Computed values

With HSE06 on r2SCAN geometries, we obtain for a Ga atom (bonded to 4 O; 3.12 Å from the defect) at interstitial H (charge -1; as a hydroxyl; nearest metals Zn at 2.6 Å, In at 2.6 Å, In at 2.7 Å, Ga at 2.8 Å and Ga at 3.1 Å) in amorphous In-Ga-Zn oxide (In:Ga:Zn = 4:2:3) (remark: such values missed their lab check; a learned potential made the glass; it may ionize in a larger cell; metals trap two of the electrons, and in HSE06 such forms are almost never as stable as charge +1; the sign means little, as η is near 1) a quadrupole coupling C_Q of ⁷¹Ga of -8.6 MHz.
With optB88-vdW//rev-vdW-DF2, we obtain for the reaction Ir(CO)3* + AlH3Cl* → IrH(CO)3* + AlH2Cl* on Al/Ir-terminated IrAl(110) (remark: this method puts whole depositions too far uphill; a bond is so stretched that an adsorbate may be little more than its pieces) a reaction energy (each species adsorbed separately) of 0.04 eV.
Calculations on a free-standing (001) film of 10 cation layers cut from α-PbO2-type (Pbcn) TiO2 (indexed on a 4.5 × 5.5 × 4.9 Å cell, bare) with r2SCAN+rVV10 (remark: the same calculation in HSE06 missed its lab check; the k-mesh can miss a band edge) yield an ionisation energy (from the bulk band edge, mean of both faces) of 7.45 eV.
Calculations on an H atom (neighbours Ga at 1.64 Å (which has 3 O), Zn at 1.80 Å (4 O); nearest O at 2.60 and 2.60 Å) at an O vacancy holding one H (charge 0; as H on metal; the missing O was bonded to 1 In, 1 Ga and 1 Zn; nearest metals Zn at 1.9 Å, Ga at 1.9 Å, In at 2.2 Å, Ga at 3.3 Å and Ga at 3.8 Å) in amorphous oxide with a metal composition of In:Ga:Zn = 3:2:1 with r2SCAN (remark: not checked against measurements; a learned potential made the glass; this form is never the stable one in HSE06) yield an isotropic ¹H hyperfine coupling of 39.4 MHz, a principal ¹H hyperfine value (smallest in size) of 37.7 MHz, a principal ¹H hyperfine value (middle in size) of 37.8 MHz and a principal ¹H hyperfine value (largest in size) of 42.7 MHz.
Calculations on a single Cu adatom on Mo(110) with Zr in a quarter of its top layer with PBEsol (remark: not checked against measurements; the added element's arrangement is assumed) yield a hopping diffusion barrier in the easiest direction of 0.684 eV.
With ωB97M-V//PBE0-D3(BJ), we obtain for the gas-phase reaction Re(CO)4 → Re(CO)3 + CO (remark: not checked against measurements) a bond dissociation enthalpy at 298 K of 196.6 kJ/mol, a Gibbs energy of reaction at 298 K and 1 bar of 149 kJ/mol, a Gibbs energy of reaction at 500 K and 1 bar of 115 kJ/mol and a Gibbs energy of reaction at 700 K and 1 bar of 82 kJ/mol.
With DD-r2SCAN, we obtain for vacancy-assisted diffusion of substitutional nitrogen on silicon sites in 4H-silicon carbide (space group No. 186) (path: the lowest for long-range travel within one plane, charge -2) (remark: not checked against measurements) a migration barrier of 6.15 eV and a migration volume (positive if pressure raises the barrier) of 7.8 Å³.
With r2SCAN-D4//PBE0-D3(BJ), we obtain for the gas-phase reaction ZrCp2(OEt)2 → ZrCp2(OEt) + OEt (remark: not checked against measurements) a bond dissociation enthalpy at 298 K of 375.8 kJ/mol.
With LDA, we obtain for t-HfO2 (P42/nmc) (film constrained in plane to the (101) net of the polar phase, biaxially strained by -1%, in its own energetically favored orientation) (remark: not checked against measurements) a shortest edge of the pseudocubic cell of 4.928 Å, a middle edge of the pseudocubic cell of 5.020 Å and a longest edge of the pseudocubic cell of 5.113 Å.
Calculations on surface-bound SiH2F2 on IrSi (011) in the b < a < c axis setting, Si-terminated with optB88-vdW//rev-vdW-DF2 (remark: the same calculation in rev-vdW-DF2 missed its lab check; some starts fell apart, so it may be short-lived) yield an adsorption energy (negative if bound) of -0.33 eV and a formation energy (against HF(g), SiH4(g) and H2(g)) of -2.91 eV.
With HSE06 on r2SCAN geometries, we obtain for an O atom (bonded to 4 In at 2.09 to 2.45 Å) in amorphous InGaZnO4 of low density (5.53 g/cm³) (defect-free, quenched sample 2) (remark: such values missed their lab check; a learned potential made the glass) a quadrupole coupling C_Q of ¹⁷O of -3.08 MHz.
With rev-vdW-DF2, we obtain for Al(CH3CH(CH2)CH3)(CH2CHCH2)* on Al/Co-terminated CoAl(110) a net Bader charge on the adsorbate of 0.33 e, a work function change on adsorption (one adsorbate per 0.91 nm²) of -0.73 eV and a highest harmonic wavenumber of the adsorbate of 3047 cm-1.
Calculations on CH2C(C)C(CH3)CO* + O* -> CHC(C)C(CH3)CO* + OH* on Ru (10-15) with RPBE//rev-vdW-DF2 (remark: not checked against measurements) yield a reaction energy (each species adsorbed separately) of 0.26 eV.
With r2SCAN-D4//ωB97X-D3(BJ), we obtain for the gas-phase dissociative ionization e⁻ + Si(iBu)F3 → Si(iBu)F2⁺ + F + 2 e⁻ (remark: not checked against measurements) a thermochemical threshold energy at 0 K of 13.98 eV.
With HSE06 on r2SCAN geometries, we obtain for a Zn atom (bonded to 3 O at 1.83 to 1.90 Å) in amorphous oxide with a metal composition of In:Ga:Zn = 1:3:6 (pristine, quenched model 3) (remark: such values missed their lab check; a learned potential made the glass) a quadrupole coupling C_Q of ⁶⁷Zn of 57.5 MHz.
With ωB97M-V//ωB97X-D3(BJ), we obtain for gaseous SiF3(NCO) (name: trifluoro(isocyanato)silane) (remark: not checked against measurements) a vertical ionization energy of 12.43 eV, an adiabatic ionization energy of 11.86 eV, an adiabatic electron affinity of 0.26 eV and an anion vertical detachment energy of 2.20 eV.